DFT results

Compound & Symmetry & Case & Theory & Result \\
\hline
AlNi & Pm-3m, no. 221 & titanium atoms randomly occupying aluminum lattice sites, Al-site fraction 24%, overall site fraction 11.8/100 & r2SCAN on PBEsol geometries & approximate Ni share of the projected DOS at the Fermi level 73 %; approximate Al share of the projected DOS at the Fermi level 4 %; approximate Ti share of the projected DOS at the Fermi level 23 % \\
Al3Zr4 & P6/mmm, no. 191 & aluminum atoms randomly occupying zirconium lattice sites, Zr-site fraction 11%, overall site fraction 6.2/100 & r2SCAN on PBEsol geometries & approximate Zr share of the projected DOS at the Fermi level 93 %; approximate Al share of the projected DOS at the Fermi level 7 % \\